[PET-OMat-S (machine-learned potential)] monoclinic Mn2SeTe (Cm): volume = 29.0 Å³/atom